Computed values

Q: What does PBEsol+SOC give for the U-Co compound UCo2 [Fd-3m] (remark: doubtful)?
A: The net moment is 0.00 μB per atom.

Task: estimate the HSEsol result for Ir3RhCo6 [P3m1].
Answer: net moment 1.34 μB per atom

Q: What does PBEsol give for the Co-Pt-Ni compound Co2Pt3Ni2 [I4mm] (ε_[110] = +2.4%, uniaxial)?
A: The net moment is 0.85 μB per atom.

Q: What does PBEsol give for Sm3InO (samarium indium oxide) [Pm-3m]?
A: The net moment is 3.54 μB per atom.

Task: estimate the HSE06 result for the Zn-Co-Ir compound Zn4CoIr7 [C2].
Answer: net moment 0.17 μB per atom

Q: What does MS1 give for the Mn-Co-Ni compound MnCo2Ni [P4/mmm]?
A: The net moment is 1.97 μB per atom.

Task: estimate the LDA result for D019 MoCo3 [P63/mmc] (+1% biaxial strain in the (0001) plane, other dimensions held).
Answer: net moment 0.06 μB per atom

Task: estimate the PBEsol result for the Ni-Zn compound Ni7Zn3 [C2/m] (in the ferromagnetic phase).
Answer: net moment 0.16 μB per atom